Computed values

oxygen vacancy near the a-La2O3/a-SiO2 interface, mixed La/Si coordination (3 La, 1 Si), 0.8 Å inside a-La2O3 from interface 2 by r2SCAN (remark: one site in one model; the defect moves or rebonds away from this site; a nearby site is lower; a lower state of another sort isn't counted; not converged with the cell's size; a lower structure may be missing; the same calculation in HSE06 missed its lab check) => +2/+1 CTL referenced to the VBM of amorphous La2O3 0.79 eV